Simulation summary

Formula	Space group	Method	Remark	Highest Γ-point phonon frequency [cm⁻¹]
LaCu2GeSi	I4mm	GGA-PBEsol	without LO-TO splitting	324